Task: estimate the r2SCAN result for monoclinic AgNi2Sc8 (space group #12).
Answer: resistivity × MFP, worst axis 85.5 ×10⁻¹⁶ Ω m²

Task: estimate the r2SCAN result for tetragonal La5SbSn2 (space group #140).
Answer: electric field gradient Vzz at Sn 11.7 ×10²¹ V/m², η of the EFG at Sn 0.83 and electric field gradient Vzz at Sb 0.03 ×10²¹ V/m²

Q: What does r2SCAN give for NdRuSi2 (space group P21/m)?
A: The resistivity × MFP, worst axis is 27.7 ×10⁻¹⁶ Ω m².

Task: estimate the r2SCAN result for tetragonal Al2Ni2Y (space group #139).
Answer: mean atomic volume 16.1 A^3/atom

Q: What does r2SCAN give for cubic Co3Ir (space group #221)?
A: The Fermi-level DOS projected onto Co 3d orbitals (per eV per Co atom) is 0.72 and the Fermi-level DOS projected onto Ir 5d orbitals (per eV per Ir atom) is 0.68.

Q: What does r2SCAN give for cubic Ba2LuCmO6 (space group #225)?
A: The Cm 6d orbital occupancy per atom is 1.5, the band center ε_6d − EF of occupied Cm states is -3.57 eV, the Cm 5f orbital occupancy per atom is 6.8, the band center ε_5f − EF of occupied Cm states is -2.40 eV, the occupation n_2p per O atom is 4.9 and the EF-referenced center of mass of the occupied O 2p partial DOS is -2.72 eV.

Task: estimate the r2SCAN result for monoclinic AsRh4Si3 (space group #6).
Answer: resistivity × MFP, worst axis 84.7 ×10⁻¹⁶ Ω m²

Task: estimate the r²SCAN+rVV10 result for monoclinic Br6NaRb2Tl3 (space group #12).
Answer: closest Na–Br contact distance 3.01 Å, closest Tl–Br contact distance 3.25 Å and closest Rb–Br contact distance 3.34 Å